- Au4InGa2, thin film exposing the (10-11) face, ca. 11 Å thick, in the ordered crystal's own setting, outermost Ga sites occupied by Al: DFT (PBEsol) mean nearest-neighbour (NN) spacing 2.578 angstrom, z_max − z_min of the atomic positions 8.567 angstrom, distance from a substituent to the closest unsubstituted atom of the slab 2.432 angstrom
- IrZn8, thin film exposing the (100) face, ≈8-Å-thick layer, film plane {110} in the underlying cubic frame, outermost Zn exchanged for Cd: DFT (PBEsol) mean nearest-neighbour (NN) spacing 2.657 angstrom, z_max − z_min of the atomic positions 7.890 angstrom, distance from a substituent to the closest unsubstituted atom of the slab 2.787 angstrom
- rhombohedral Al5P2As2Sb (space group R3m, No. 160), (11-20)-oriented surface, 4.0 Å thin film: HSE06 hybrid DFT mean nearest-neighbour (NN) spacing 2.356 angstrom, film thickness (nucleus to nucleus) 3.048 angstrom, min. internuclear distance 2.288 angstrom
- MgZr4Zn (space group P4/mmm), (110) surface, 4.4 Å film: DFT (PBEsol) mean nearest-neighbour (NN) spacing 2.873 angstrom, film thickness (nucleus to nucleus) 2.079 angstrom, min. internuclear distance 2.785 angstrom
- orthorhombic Cr3C2 (space group Cmcm, No. 63), (110)-oriented surface, 5.3 Å thin film: r2SCAN meta-GGA mean nearest-neighbour (NN) spacing 1.900 angstrom, film thickness (nucleus to nucleus) 4.029 angstrom, min. internuclear distance 1.868 angstrom
- trigonal RbMoTeO6 (space group P312, No. 149), (11-20)-oriented surface, 10.7 Å thin film: r2SCAN meta-GGA mean nearest-neighbour (NN) spacing 1.952 angstrom, film thickness (nucleus to nucleus) 10.39 angstrom, min. internuclear distance 1.707 angstrom
- orthorhombic Hf2ZrCN2 (space group Immm, No. 71), (001)-oriented surface, 9.7 Å thin film: r2SCAN meta-GGA mean nearest-neighbour (NN) spacing 2.212 angstrom, film thickness (nucleus to nucleus) 7.917 angstrom, min. internuclear distance 2.165 angstrom
- rhombohedral PbBi2Po4 (space group R-3m, No. 166), freestanding sheet, 2 layers thick: r²SCAN+rVV10 mean nearest-neighbour (NN) spacing 3.204 angstrom, z_max − z_min of the atomic positions 26.02 angstrom, mean interlayer d-spacing 14.41 angstrom